Calculated properties

Crystal  Symmetry  Case  Theory  Remark  Result  expt.
W4MoN5  P-6m2, #187  -  DFT (r2SCAN)  -  electronic DOS in a window of about ±0.2 eV centered on the Fermi energy 0.542 states/eV per atom  -
LaScNi2  Amm2, #38  -  DFT (LDA)  -  electronic DOS in a window of about ±0.2 eV centered on the Fermi energy 0.754 states/eV per atom; average v_F 3.348 10⁵ m/s  -
TaVMoRu  P4mm, #99  +1% isotropic strain within the (100) plane  DFT-PBEsol  -  lowest zone-center optical phonon frequency (negative if imaginary) 120.1 1/cm  -
Ta2Zr4C3  P3m1  -  vdW-DF3-opt1  doubtful: it includes the strain energy of another functional's geometry  formation enthalpy -0.6 eV/atom  -
Si2CGe  P6_3mc, #186  -1.5% isotropic strain within the (0001) plane  DFT (r2SCAN)  -  electrical resistivity at 300 K 42 μΩ cm  -
Ta4Mo  R-3m, #166  uniaxial strain ε = +0.75% along [11-20]  EAM (force field)  -  strain energy per atom 0.661 meV/atom; uniaxial stress σ (positive in tension) 1.624 GPa  -
Mo2Pd5Ir  Amm2, #38  -  PET-OMAD-S (machine-learned potential)  -  bulk modulus B 244 GPa  -
Mn3FeNi2  P4/mmm, #123  -1.5% isotropic strain within the (110) plane  DFT-PBEsol  without LO-TO splitting  highest phonon wavenumber at q = 0 (without LO–TO splitting) 300 1/cm  -
LaAuAl3  I4mm, #107  -  BLYP  -  electronic DOS in a window of about ±0.2 eV centered on the Fermi energy 0.295 states/eV per atom  -
NaCaLuF6  P3, #143  -  hybrid DFT (HSE06)  -  calculated smallest valence-to-conduction band gap at the same k-point 9.826 eV  -
Ba2SrCaTe4  Cmmm, #65  -  PBEsol+D3(BJ)-ATM  -  bulk modulus B 38 GPa  -
PbCd4SeTe4  R3m, #160  -  DFT (r2SCAN)  without LO-TO splitting  highest phonon wavenumber at q = 0 (without LO–TO splitting) 171 1/cm  -
AlBiSe  P2_1/m, #11  uniaxial strain ε = -2.4% along [010]  v2-sregTM  -  calculated band-gap energy 0.2 eV  -
PbTiO3  P2_1/m, #11  +1.5% isotropic strain within the (100) plane  DFT-PBEsol  -  total (electronic + ionic) dielectric constant 26  unstrained PbTiO3 (perovskite, P4mm): static permittivity 200 (approximate value)
Ti3Cu4  I4/mmm  -1% biaxial strain in the (001) plane  EAM (force field)  doubtful: it relaxed to a cell whose proportions differ from the given one's by over 8%  strain energy per atom 0.627 meV/atom; mean in-plane stress (negative in compression) -0.694 GPa  -
LuCuO2  R-3m  -  MACE-MPA-0 (machine-learned potential)  -  lowest zone-center optical phonon frequency (negative if imaginary) 105.2 1/cm  -
HfTiN2O  I4mm  -  BLYP+U  -  volume per atom 16 Å³/atom  -
trigonal BaSi2  -  uniaxial strain ε = -0.8% along [11-20]  r2SCAN+SOC  -  electronic DOS in a window of about ±0.2 eV centered on the Fermi energy 0.282 states/eV per atom; average v_F 5.709 10⁵ m/s; strain energy per atom 0.476 meV/atom; uniaxial stress σ (positive in tension) -0.770 GPa  -
InClBr2  P1  -  rVV10  without LO-TO splitting  highest phonon wavenumber at q = 0 (without LO–TO splitting) 238 1/cm  -
Mg3Cd3S4Te2  P3m1  -  DFT (r2SCAN)  -  conduction-band effective mass 0.20 m0  -
MgCd3SeS3  R3m, #160  -  hybrid DFT (HSE06)  doubtful: it includes the strain energy of another functional's geometry  ΔE_mix vs. P-43m MgCd3S4 and P-43m MgCd3Se4 4.979 meV/atom  -
8H-ZnS  -  -  DFT (LDA)  -  calculated band-gap energy 2.1 eV  band gap 3.83 eV (8H)
PtRhCuAl  P4_2/mmc, #131  -  HISS  -  volume per atom 13 Å³/atom  -
W2GaP  P4mm  -  r2SCAN+rVV10  -  electronic DOS in a window of about ±0.2 eV centered on the Fermi energy 0.253 states/eV per atom; average v_F 3.907 10⁵ m/s  -